Calculated properties

## (111)-oriented bixbyite In2O3 with a bare surface, C atom (in C5H7O2; bonded to O and 2 C; one of 2 alike) of reacted acetylacetone (enol) (split into C5H7O2 (on In) and H (on O)), at a coverage of 0.56/nm²
r2SCAN ΔSCF on r2SCAN+rVV10 geometries results
remark: not checked against measurements; other products may be lower
initial-state part of the C 1s shift (relative to C bonded to O and 2 C in gaseous Hacac, C-O 1.25 Å, C-C 1.43 to 1.50 Å): 0.91 eV